First-principles data

With optB88-vdW//rev-vdW-DF2, we obtain for the splitting of H2* into 2 H* on RhAl(110) terminated by both Al and Rh, with N(CH3)2 precoverage of 3.0 per nm² (slab area 1.01 × 10⁻¹⁴ cm² per cell) (remark: the same calculation in rev-vdW-DF2 missed its lab check on clean surfaces' barriers) a reverse barrier height, E_b,rev, from products at infinite separation on the surface of 0.72 eV, a TS energy vs. gas-phase reactant of -0.17 eV and a coverage-induced shift of the transition-state energy from its clean-surface value, both relative to the gas phase of 0.21 eV.
With r2SCAN, we obtain for Ir diffusing by the vacancy mechanism in ZrSi2 [Cmcm, #63] (substitutional on the Si site, bound to V_Si, lattice parameters c < a < b) (remark: not checked against measurements) a vacancy–solute binding energy, positive for attraction of -0.28 eV.
With harmonic transition-state theory on r2SCAN+rVV10//rev-vdW-DF2, we obtain for the reaction Si2H6* → SiH3SiH2* + H* on Ni-terminated δ-Ni2Si(100) (axes b < a < c) precovered with 2.9 CH2CHCH2 per nm² (slab area 1.05 × 10⁻¹⁴ cm² per cell) (remark: the same calculation in rev-vdW-DF2 missed its lab check on clean surfaces' barriers; the layer rearranges into a higher form than its reference, and a lower one may exist) a log₁₀ of the reaction probability per gas-surface collision at 300 °C, without blocking by the layer of 0.0.
With r2SCAN+rVV10 + harmonic transition-state theory on rescaled rev-vdW-DF2 geometries and vibrations, we obtain for sulfur ingress at the (100) face of tungsten (1.2 S/nm², surface → subsurface (2.15–4.3 Å), most stable sites) (remark: not checked against measurements; the saddle leads to a state with a displaced host atom) a common logarithm of the first-order rate constant (s⁻¹) at 200 °C of -61.4, a common logarithm of the first-order rate constant (s⁻¹) at 300 °C of -48.6 and a common logarithm of the first-order rate constant (s⁻¹) at 400 °C of -39.5.